Sc4Rh2PdIn in R-3m; DFT (r2SCAN); absorption cross section per unit volume of a small sphere in water from 400 to 700 nm: 20 μm²/μm³; absorption cross section per unit volume of a small sphere in water from 700 to 1350 nm: 8.6 μm²/μm³
Ag1 Cu6 Pd1 in P4/mmm; DFT (r2SCAN); density of states at the Fermi level: 0.24 per eV per atom